First-principles data

formula & symmetry & functional & V/N [Å³ per atom] \\
\hline
PbPaUS6 & P-31c & r²SCAN+rVV10 & 27.4 \\
PuSn4Te5 & I4/mmm & r²SCAN+rVV10 & 32.1 \\
Mg3RhPd & No. 63 & DFT-r2SCAN & 16.4 \\
PdTi2Se4 & No. 12 & DFT-r2SCAN & 20.0 \\